Within DFT (r2SCAN), the ytterbium rhenium oxide YbRe3O12 [P63/m, #176] (remark: the magnetic order is undecided) is found to have a magnetic moment of 0.1 μB/atom. the aluminum tin bismuth telluride Al4SnBi2Te [I-42m, #121] was studied in the study of doping limits (r²SCAN+rVV10, against HSE06's band edges), where its n-type doping limit (E_CBM − EF) equals 0.372 eV and its p-type Fermi level limit above Ev equals 0.52 eV. Within DFT (r2SCAN), the strontium ruthenium oxide SrRu2O6 [P-31m, #162] is found to have a cell volume per atom of 14 A^3/atom. Within r²SCAN+rVV10, the (210) facet of Br3Ca3Sb [Pm-3m, #221] is found to have a surface formation energy of 0.6 J m⁻². the praseodymium rhodium bromide PrRhBr [P-3m1, #164] was studied in r²SCAN+rVV10, where its calculated density equals 6.43 g cm⁻³, its formation energy ΔEcp relative to the most competing phases equals 17 meV/atom and its total density of states (TDOS) at EF equals 0.11 per eV per atom. Measurements on Tl2O3 (Ia-3) find a formation enthalpy of -394.6 kJ/mol (298.15 K). Within DFT (r2SCAN), cubic thallium sesquioxide (spin polarization neglected) is found to have an E_f of -0.8 eV/atom. ordered In1.5Ga0.5O3 [Ia-3, #206] was studied in DFT (r2SCAN), where its bulk modulus B0 equals 177 GPa. Within hybrid DFT (HSE06), the Sc-Os-Ag compound Sc8OsAg2 [C2/m, #12] is found to have a calculated electronic band gap of 0.0 eV. Within DFT (r2SCAN), the (01-12) facet of yttrium scandium oxide YScO2 [R-3m, #166] is found to have a surface formation energy of 0.9 J m⁻². The point defect V_S^× in Ag2CdSSnTe3 [Cm, #8] was studied in r²SCAN+rVV10, where its change in net magnetic moment per vacancy equals 0.00 μ_B. MoSi2-type AlAu2 [I4/mmm, #139] was studied in r²SCAN+rVV10, where its magnetic moment equals 0.0 μB/atom. The (001) facet of rubidium yttrium oxide RbY3O5 [Pnma, #62] (on: cation) was studied in DFT (r2SCAN) (remark: with the H2O and NH3 split), where its H2O adsorption energy minus NH3 adsorption energy on a metal/metalloid cation equals -0.96 eV. The (001) facet of nickel germanide Ni7Ge4 [Imm2, #44] (spin polarization neglected) was studied in DFT (r2SCAN), where its surface formation energy equals 1.6 J m⁻². the Mn-Ga-Al compound MnGa4Al [I4/mcm, #140] was studied in DFT (r2SCAN), where its largest atomic magnetic moment equals 2.76 μ_B, its magnetisation μ0M equals 0.00 T, its unsigned degree of spin polarisation at EF equals 0.00 % and its energetic preference for ferromagnetism over the lowest-lying alternative ordering equals -39 meV per magnetic atom. the Sr-Cu-In compound Sr3Cu2In3 [C2/m, #12] was studied in DFT (r2SCAN), where its calculated density equals 5.42 g cm⁻³, its formation energy ΔEcp relative to the most competing phases equals 49 meV/atom, its cohesive energy of the solid equals 2.92 eV/atom and its total density of states (TDOS) at EF equals 0.48 per eV per atom. Sr3GdRhO6 [R-3c] was studied in DFT (r2SCAN), where its calculated density equals 6.51 g cm⁻³, its formation energy ΔEcp relative to the most competing phases equals -50 meV/atom and its cohesive energy of the solid equals 5.68 eV/atom. The (110) facet of magnesium mercury selenide Mg2HgSe3 [Cmc21, #36] was studied in r²SCAN+rVV10, where its surface formation energy equals 0.4 J m⁻². Within HSE06 with spin-orbit coupling where it matters, averaged at 300 K, over all directions, the silver beryllium tin sulfide Ag2BeSnS4 [I-42m, #121] is found to have an average effective mass of holes with the HSE06 hybrid functional of 0.93 m_e. Within DFT (r2SCAN), the potassium vanadium nitride KVN2 [Pbca, #61] is found to have an E_f of -0.9 eV/atom. the yttrium tin sulfide Y12Sn5S28 [P1, #1] was studied in hybrid DFT (HSE06), where its calculated electronic band gap equals 2.5 eV. Within DFT (r2SCAN), the Ce-Ni-In compound CeNi4In [F-43m, #216] is found to have an E_f of -0.3 eV/atom. Within the Wannier-Mott model (on r²SCAN's masses and permittivity), BaBiKO6W [F-43m, #216] (remark: by the Wannier-Mott model) is found to have a calculated binding energy of the exciton associated with the optical gap of 0.11 eV. the La-Ir-Ga compound La6Ir3Ga [Amm2, #38] was studied in DFT (r2SCAN), where its cell volume per atom equals 27 A^3/atom. Within DFT (r2SCAN), the Sm-Au-In compound SmAuIn [P-62m, #189] is found to have a bulk modulus B0 of 90 GPa.